DFT results

1. ScZrRuGa (110) surface (space group P4mm), 6.9 Å thick layer: rev-vdW-DF2 DOS near EF (about ±0.2 eV) 0.845 states/eV per atom
2. La3CoBi (100) surface (space group I4/mcm), 11.2 Å thick layer: PBEsol surface energy γ 0.87 J/m²
3. chalcopyrite CdSnSb2: PBEsol E_f 0.01 eV atom⁻¹
4. HfTi2NbN4 (space group P4mm), point defect Cr_Ti (site 1 of 2), 1 out of 8: HSE12s largest single-site spin moment (m_max) 2.462 μ_B